Computed values

gallium phosphide, Cu<sub>Ga</sub> center, overall spin moment 1 μB when the defect charge is -1, 0 μB when it is -2 by DFT (r2SCAN) (remark: such values missed their lab check) → PL FWHM (0 K, electron capture, initial charge -1) 0.12 eV, emission linewidth at 0 K for hole capture by the -2 charge state 0.11 eV
clean rutile TiO<sub>2</sub>(110), ordered monolayer of the alcohol C18H38O (R-OH → RO* + H*, R = octadecyl, H* on a surface anion) by BEEF-vdW on rev-vdW-DF2 geometries (remark: not checked against measurements; sensitive to the slab's thickness; a small difference, which magnifies errors; at one density or more, not every molecule is bonded to the surface; at one density or more, protons moved, so the layer isn't quite the equation's product) → energy change per molecule added on taking the packing density from 3.49 to 5.23 per nm² (negative if energy is released) -1.7 eV
hydroxylated wz-ZnO(0001) (5.6 μ-OH nm⁻²), Si atom (bonded to 2 N and 2 C, and to O of the surface) of intact adsorbed SiMe2(NMe2)2, surface coverage 0.92 nm⁻² by PBEsol ΔSCF on r²SCAN+rVV10 geometries (remark: not checked against measurements; the slab has an unscreened polarization field; a bond of the surface opens) → Si 2p3/2 BE shift vs. Si bonded to 2 N and 2 C in Me2Si(NMe2)2(g) -1.42 eV
threefold-coordinated Si with two O and one Ge neighbours near the SiO<sub>2</sub>/Ge(001) interface, 1.1 Å into the amorphous SiO2 from interface 2, total charge 0, reaction: Si• + H2 → Si-H + H by HISS (remark: one path at one site in one model; the dangling bond's spin starts on another atom; the bonds that change differ from those named; the released atom ends up bonded, not free; the same calculation in HSE06 missed its lab check) → formation energy of the initial state from the neutral dangling bond and gas-phase H<sub>2</sub> -0.48 eV, transition-state energy relative to the isolated neutral dangling bond and gas-phase H<sub>2</sub> 1.02 eV, formation energy of the final state from the neutral dangling bond and gas-phase H<sub>2</sub> -0.43 eV